Calculations on orthorhombic ZrSc₂O(100) surface (Cmmm) (ZrSc2O termination above ZrSc2O) with r2SCAN meta-GGA yield a work function φ of 3.53 eV.